Simulation summary

According to DFT (r2SCAN), MnLa₃Si₅ in P6̄2m has a modulus of rigidity of 62 GPa and a Young's modulus (Y) of 150 GPa. According to DFT (r2SCAN), La₂Ca₃Sb₃O₁₄ in C2/m has a modulus of rigidity of 79 GPa and a Young's modulus (Y) of 199 GPa. At the DFT (r2SCAN) level, TlZnInF6 in Pnma shows a density ρ of 5.70 g cm⁻³, an E_compound − E_competing phases of 10 meV per atom and a crystal binding energy relative to isolated atoms of 3.80 eV/atom. According to DFT (r2SCAN), OsRe₃ZrY(101̄0) surface in P6₃mc has an E_vac − EF of 3.36 eV. According to DFT (r2SCAN), Ru₂Tm₃La₂ in P1̄ (remark: 4f moments left out) has a total magnetic moment per atom of 0.00 Bohr magnetons per atom. At the r2SCAN+U level, NiI₂O₆ in P2₁ shows a density ρ of 5.16 g cm⁻³ and an E_compound − E_competing phases of -98 meV per atom. In experiments on NiI2O6 (phase not stated), the density is 5.07 g/cm³ (298 K). At the r2SCAN+rVV10 level, TcMo₈Sb in Cmcm (non-spin-polarized) shows a formation energy of 0.00 eV/atom. At the r2SCAN+rVV10 level, Sc₂LiRbO₄ in P6₃/mmc shows a K0 of 114 GPa. According to hybrid DFT (HSE06), Al₁₆Gd₈La₈O₄₇ in Pm has a calculated E_gap with SO coupling of 2.24 eV. According to DFT (r2SCAN), BeTiSi in P6₃/mmc has a modulus of rigidity of 110 GPa and a Young's modulus (Y) of 263 GPa. According to DFT (r2SCAN), charge-disproportionated FeCaO₃(011) surface has an E_vac − EF of 5.43 eV. At the r2SCAN+rVV10 level, SnCd₁₄Te₁₆ in P4̄2m shows a total magnetic moment per atom of 0.00 Bohr magnetons per atom.